Simulation summary

r2SCAN+rVV10 gives an isolated Pt adatom at the A step of stepped Hf(0001) (square microfacet) (remark: the program warned about an electronic state; the slab's magnetism may be an artefact) an E(step foot) − E(terrace) of -0.673 eV.
RPBE gives a single Ir adatom at an A step (with a square microfacet) of fcc Co(111) an E(step foot) − E(terrace) of -0.907 eV.
DFT (PBEsol) predicts that a single Mn atom adsorbed at the B step edge (triangular microfacet) of Au(111) (remark: the adatom is metastable, as it's lower once it enters or rearranges the surface) has an E(step foot) − E(terrace) of -0.765 eV.
r2SCAN+rVV10 gives a single Rh atom adsorbed at the B step edge (triangular microfacet) of Al(111) (remark: the adatom is metastable, as it's lower once it enters or rearranges the surface) an E(step foot) − E(terrace) of -1.186 eV.
RPBE predicts that an isolated Ti adatom at the A step of stepped Rh(111) (square microfacet) has an E(step foot) − E(terrace) of -0.781 eV.
RPBE predicts that a single Hf atom adsorbed at the B step edge (triangular microfacet) of Ru(0001) has an E(step foot) − E(terrace) of -0.628 eV.
r2SCAN+rVV10 gives an isolated Ag adatom at the A step of stepped Ti(0001) (square microfacet) an E(step foot) − E(terrace) of -0.553 eV.
RPBE gives an isolated Pt adatom at the A step of stepped Pd(111) (square microfacet) (remark: the adatom is metastable, as it's lower once it enters or rearranges the surface; the slab's magnetism may be an artefact) an E(step foot) − E(terrace) of -0.857 eV.
RPBE gives a single Ag adatom at a close-packed step of V(110) an E(step foot) − E(terrace) of -0.143 eV.
DFT (PBEsol) gives a single Zr adatom at a close-packed step of Ag(100) (remark: the adatom is metastable, as it's lower once it enters or rearranges the surface; functionals disagree on its spin) an E(step foot) − E(terrace) of -0.713 eV.
RPBE gives a single Rh atom adsorbed at the B step edge (triangular microfacet) of Pt(111) (remark: functionals disagree on its spin) an E(step foot) − E(terrace) of -0.637 eV.
RPBE gives an isolated Pt adatom at the A step of stepped Mg(0001) (square microfacet) (remark: the adatom is metastable, as it's lower once it enters or rearranges the surface) an E(step foot) − E(terrace) of -0.958 eV.